Calculated properties

grain boundary diffusion of Ti in bcc W along the Σ5(210)[001] symmetric tilt boundary | r²SCAN (remark: this method missed its lab check) | energy of the substitutional Ti above the most stable state of Ti there: 0.00 eV | energy of the pair of substitutional Ti and a vacancy on W sites above the most stable state of Ti there: 0.40 eV | energy of the Ti interstitial or interstitialcy above the most stable state of Ti there: 2.57 eV
titanium grain boundary diffusion in fcc iridium at the Σ9 (221)[1-10] symmetric tilt GB | RPBE (remark: the same calculation in r2SCAN missed its lab check) | energy of the substitutional Ti above the most stable state of Ti there: 0.00 eV | energy of the pair of substitutional Ti and a vacancy on Ir sites above the most stable state of Ti there: 1.19 eV | energy of the Ti interstitial or interstitialcy above the most stable state of Ti there: 2.60 eV